Simulation summary

Task: estimate the HSE06 result for O_i point defect near the interface of a-ZrO2 on a-Al2O3 (0.2 Å into the amorphous Al2O3 from interface 2, bonded to 1 Al + 1 O + 2 Zr at charge 0, bonded to 2 Al + 1 Zr at charge -2) (remark: one site in one model; shallow levels aren't counted; the defect moves or rebonds away from this site; its depth differs with its charge).
Answer: equilibrium charge state for EF = E_VBM of a-ZrO2 0.00 e and stable charge state with the Fermi level at the conduction band minimum of a-ZrO2 -2 e